Relaxed structures from a DFT study of the gas-phase protolysis Ir(CH3O)2F4 + CH3OH → Ir(CH3O)3F3 + HF

They can include metastable forms and fragments. Learned potentials proposed many of the starting structures.

A free molecule (2 C, 4 F, 6 H, 1 Ir and 2 O atoms, quartet), relaxed in ωB97X-D3(BJ):
15
pbc="F F F"
Ir -0.001 0.514 0.229
C -1.304 -1.271 2.068
H -1.019 -2.121 1.423
H -2.289 -0.904 1.731
H -1.326 -1.568 3.125
O -0.35 -0.241 1.92
C 1.305 0.697 -2.323
H 1.326 1.283 -3.252
H 1.024 -0.352 -2.524
H 2.29 0.696 -1.825
O 0.349 1.274 -1.46
F 1.843 0.366 0.528
F -1.845 0.618 -0.09
F -0.013 2.216 0.99
F 0.01 -1.208 -0.539

A free molecule (2 C, 4 F, 6 H, 1 Ir and 2 O atoms, doublet), relaxed in ωB97X-D3(BJ):
15
pbc="F F F"
Ir -0.608 0.446 0.068
C -0.173 -1.359 2.247
H 0.854 -0.948 2.309
H -0.132 -2.172 1.496
H -0.541 -1.71 3.22
O -1.02 -0.357 1.765
C 0.847 0.867 -2.327
H 0.879 1.461 -3.25
H 0.76 -0.212 -2.546
H 1.76 1.014 -1.723
O -0.275 1.279 -1.577
F 1.219 0.566 0.557
F -2.409 0.263 -0.409
F -0.901 2.126 0.841
F -0.261 -1.264 -0.671

A free molecule (3 C, 3 F, 9 H, 1 Ir and 3 O atoms, quartet), relaxed in ωB97X-D3(BJ):
19
pbc="F F F"
Ir 0.164 0.318 -0.211
C 1.59 0.412 2.299
H 1.84 1.472 2.132
H 1.434 0.217 3.369
H 2.413 -0.206 1.908
O 0.377 0.094 1.635
C -2.66 0.887 -0.005
H -3.629 0.37 0.036
H -2.607 1.539 -0.892
H -2.514 1.507 0.893
O -1.654 -0.11 -0.083
C 0.705 -2.035 -1.795
H 1.489 -1.502 -2.355
H -0.246 -1.934 -2.341
H 0.97 -3.095 -1.675
O 0.584 -1.484 -0.494
F -0.235 2.156 0.031
F 1.989 0.804 -0.375
F -0.012 0.589 -2.08

A free molecule (3 C, 3 F, 9 H, 1 Ir and 3 O atoms, doublet), relaxed in ωB97X-D3(BJ):
19
pbc="F F F"
Ir -0.407 0.298 0.186
C 1.098 -1.967 1.07
H 2.055 -2.488 0.923
H 1.02 -1.585 2.103
H 0.249 -2.645 0.89
O 1.059 -0.875 0.167
C -2.281 -0.296 -1.874
H -2.367 -0.527 -2.944
H -2.665 -1.119 -1.246
H -2.847 0.615 -1.61
O -0.915 -0.089 -1.579
C 1.942 1.924 0.195
H 2.569 1.015 0.158
H 2.437 2.757 -0.323
H 1.762 2.171 1.255
O 0.715 1.673 -0.453
F -1.566 -1.099 0.798
F 0.016 0.739 1.978
F -1.872 1.5 0.305

The products' complex (3 C, 4 F, 10 H, 1 Ir and 3 O atoms, quartet), relaxed in ωB97X-D3(BJ):
21
pbc="F F F"
Ir -0.045 0.069 -0.288
C 1.238 -2.189 -1.491
H 2.081 -1.534 -1.768
H 0.524 -2.218 -2.328
H 1.6 -3.198 -1.25
O 0.615 -1.68 -0.32
C -2.887 0.342 -0.623
H -3.813 -0.244 -0.534
H -2.951 1.266 -0.027
H -2.696 0.613 -1.675
O -1.826 -0.472 -0.15
F -0.212 0.102 -2.178
F 1.723 0.718 -0.484
F 0.606 3.184 1.595
F -0.631 1.913 -0.288
C 1.372 0.098 2.226
H 1.192 -0.039 3.301
H 2.014 -0.705 1.827
H 1.846 1.074 2.034
O 0.111 0.058 1.578
H 0.14 2.842 0.844
